Calculated properties

| Crystal | Space group | Method | Formation enthalpy [eV atom⁻¹] |
|---|---|---|---|
| TiV<sub>5</sub> | C2/m | r²SCAN | 0.00 |